Calculated properties

Ti₃Se₄(101̄0)/copper(110) interface by r2SCAN+rVV10 → W_sep 1.69 J m-2, shortest interatomic distance across the interface 2.53 Å, junction contact potential -0.896 eV
arsenic triselenide (010)/lanthanum zirconate (110) interface by r2SCAN+rVV10 → W_sep 0.316 J m-2, shortest interatomic distance across the interface 2.62 Å, interfacial dipole shift 0.358 eV
Fm-3m TaN(100) on Fm-3m AcH2(111) by r2SCAN+rVV10 → W_sep 1.73 J m-2, shortest interatomic distance across the interface 2.00 Å, junction contact potential 1.10 eV
sodium(110)/Mo₃Ge(110) interface, fit 3 by r2SCAN+rVV10 → W_sep 1.44 J m-2, shortest interatomic distance across the interface 3.06 Å, junction contact potential -1.08 eV
thallium antimony telluride (0001)/CaZnF₄(112) interface by r2SCAN+rVV10 → W_sep 0.297 J m-2, shortest interatomic distance across the interface 2.65 Å, interfacial dipole shift -0.704 eV
NbIr(100)/LaMg₃(100) interface by r2SCAN+rVV10 → W_sep 3.82 J m-2, shortest interatomic distance across the interface 2.64 Å, junction contact potential 1.27 eV
AlGaAs₂(100) [zincblende (110)]/copper tungsten sulfide (001) interface, fit 2 by r2SCAN+rVV10 → W_sep 0.363 J m-2, shortest interatomic distance across the interface 2.37 Å, interfacial dipole shift 0.473 eV
hexagonal zinc sulfide (101̄0) [4H polytype]/scandium tantalate (111̄) interface by r2SCAN+rVV10 → W_sep 0.710 J m-2, shortest interatomic distance across the interface 1.95 Å, interfacial dipole shift 0.504 eV
hafnium disulfide (0001)/tin monoxide (001) interface by r2SCAN+rVV10 → W_sep 0.233 J m-2, shortest interatomic distance across the interface 3.67 Å, interfacial dipole shift 0.911 eV
gadolinium antimonide (100)/lead sulfide (100) interface by r2SCAN+rVV10 (remark: this method failed a lab check: work of separation) → W_sep 1.16 J m-2
dinickel silicide (001)/copper indium telluride (110) interface by r2SCAN+rVV10 (remark: this method failed a lab check: work of separation) → W_sep 1.59 J m-2
P42/mnm MgF2(110) on Fm-3m BaO(100) by r2SCAN+rVV10 → W_sep 0.616 J m-2, shortest interatomic distance across the interface 1.90 Å, interfacial dipole shift 1.59 eV